DFT results

According to DFT (r2SCAN), the Al-Ru pair (Al on Cu's site and Ru on Cu's site) in Cu in Fm-3m (108-site supercell, 4.41 Å apart, on lattice sites 4.37 Å apart, sharing 2 host neighbours) has a V_rel(pair) − ΣV_rel(isolated defects) of 0.0 Å³, a maximum host-atom displacement of 0.03 Å, a Bader charge on Al of 1.76 e, a nearest Al–Cu separation of 2.53 Å, an off-centre shift of aluminum relative to its lattice site of 0.02 Å and a Bader charge on Ru of -0.26 e.

At the CCSD(T)//ωB97X-D3(BJ) level, gaseous IrOI (name: iodooxoiridium) (remark: not checked against measurements; a ground state's spin is unsure) shows a vertical IP of 9.36 eV and an adiabatic ionisation energy of 9.33 eV.

According to ωB97M(2)//PBE0-D3(BJ), the gas-phase reaction Hf(OtBu)4 + HF → HfF(OtBu)3 + tBuOH (remark: not checked against measurements) has an enthalpy change of the reaction at 298 K of -38.0 kJ mol⁻¹.

At the r2SCAN+rVV10 level, I-adsorbed NiSi(010) (7.1 atoms/nm² on the bare surface, Pnma setting with b shortest) (periodic surface cell, 1.13 nm² in area) (remark: a rebuilt layer, which a real surface needn't reach; from a provisional projection; the starting surface has a lower form) shows a mean ICOHP for I-Si pairs where the added I binds to 1 Si of -5.45 eV and an average I–Si ICOBI of added I atoms coordinated to 1 Si of 0.92.

According to RPBE, Ni substituting for Cu at the (101)[010] symmetric tilt grain boundary in θ-CuAl2 (1.08 solute atoms per nm²) (remark: not checked against measurements; a lower structure of the clean boundary exists) has a segregation energy at the most favorable site relative to the corresponding bulk CuAl2 site, negative if segregating of -0.10 eV.

According to harmonic transition-state theory on optB88-vdW//rev-vdW-DF2, the elementary step NH3(ads) + I(ads) → NH2(ads) + HI(ads) on the Al-terminated (110) surface of Al3Ta (remark: the same calculation in rev-vdW-DF2 missed its lab check on barriers; a lower minimum lies just before the saddle) has a log10 of the forward rate coefficient in s⁻¹ per surface site at 200 °C, for unit coverages of the reactants of -1.5, a log10 of the forward rate coefficient in s⁻¹ per surface site at 300 °C, for unit coverages of the reactants of 0.8 and a log10 of the forward rate coefficient in s⁻¹ per surface site at 400 °C, for unit coverages of the reactants of 2.5.

According to r2SCAN-D4//ωB97X-D3(BJ), gaseous CHClBrI (name: bromochloroiodomethane) (remark: this method's mean absolute error is over its lab check's limit) has a vertical IP of 9.40 eV.

At the r2SCAN-D4//ωB97X-D3(BJ) level, gaseous CHFClI (name: chlorofluoroiodomethane) (remark: not checked against measurements; not a one-electron transition, so may not be a spectrum's first strong band) shows a negative-ion vertical detachment energy (ion made up of loosely held fragments) of 3.24 eV.

According to RPBE//rev-vdW-DF2, the reaction cyclo[CH2CH2CH2CH2CHCH]* → cyclo[CH2CH2CH2CHCHCH]* + H* on Al-terminated Al3Ti(110) (remark: not checked against measurements) has a ΔE of reaction with adsorbates at infinite separation of 0.45 eV.

According to DFT (r2SCAN), the N_O defect in amorphous InGaZnO4 (oxygen position formerly bound to one gallium (1.92 Å) and three zinc atoms (1.94, 1.99, 2.06 Å)) (remark: a learned potential made the glass; not checked against measurements, and a related check on crystals missed; a single hole may be bound too weakly; one site in one model) has a (+/0) level's depth below the conduction band minimum of 1.21 eV, a (0/−) level's depth below the conduction band minimum of 0.87 eV, a (+/0) level relative to the valence band maximum of 0.17 eV and a (0/−) level relative to the valence band maximum of 0.51 eV.

According to r2SCAN+rVV10, a C atom (bonded to 3 H and Al, and to Al of the surface) of intact adsorbed AlMe3 on clean (110)-oriented NiAl surface (surface concentration Γ = 1.08 nm⁻²) has a length of the shortest carbon–hydrogen bond of 1.09 Å, a longest C-H bond distance of 1.10 Å, a C–Al bond length of 2.19 Å, a C–Al bond length to the surface of 2.18 Å and a height along the surface normal, measured from the adsorbate-free slab's topmost heavy atom of 2.5 Å.

At the transition-state theory on rev-vdW-DF2//r2SCAN+rVV10 level, the reaction O-[C6H11]* + HfCl4 → O-HfCl3* + [C6H11]Cl at a full inhibitor layer of 3-hexyne (bound by hexyne + H* → C6H11*; 2.5 per nm²), less one molecule per cell, on a-HfO2 slab with 6.7 surface OH per nm² (at a gas pressure of 10 Pa, in a 1.19 nm² simulation cell) (remark: not checked against measurements; one patch of a glass that a learned potential made; with estimated vibrations) shows a decadic logarithm of the rate coefficient in s⁻¹ for reaction out of the adsorbed state at 250 °C of -3.3.

According to DFT-PBEsol, the exchange of a solute In atom with a neighboring Ta vacancy in cubic Ta in Im-3m, No. 229 (migration path of 2.86 Å, initial-to-final site vector (0.5, 0.5, 0.5) in crystal coordinates) (remark: not checked against measurements) has a migration energy E_m of 0.72 eV.

At the DFT (r2SCAN) level, Al-site Cl in AlRu in Pm-3m shows a defect relaxation volume (216-site supercell) of 2.2 Å³, a shortest defect–Ru distance of 2.35 Å, an off-center displacement of the Cl defect atom of 0.32 Å and a Bader net charge of the chlorine atom forming the defect of -0.53 e.

According to ωB97M-V//ωB97X-D3(BJ), the gas-phase dissociation SiMe2(NHMe)⁺ → SiMe(NHMe) + CH3⁺ (remark: not checked against measurements) has an E_diss at 0 K of 6.25 eV.

According to transition-state theory on optB88-vdW//r2SCAN+rVV10, the reaction [C2H5O]* + HfCl4 → Cl* + [C2H5O]HfCl3 at a full inhibitor layer of ethanol (bound by EtOH + OH* → C2H5O* + H2O; 4.7 per nm²), less one molecule per cell, on amorphous Ta2O5 with 4.7 OH per nm² (1.27 nm² cell, gas at 10 Pa) (remark: not checked against measurements; an upper limit; one patch of a glass that a learned potential made; the slab has a lower form; with estimated vibrations) has a log10 of the net rate per site in s⁻¹ at 150 °C, ignoring competing reactions of 4.1, a log10 of the net rate per site in s⁻¹ at 250 °C, ignoring competing reactions of 4.0 and a log10 of the net rate per site in s⁻¹ at 350 °C, ignoring competing reactions of 4.0.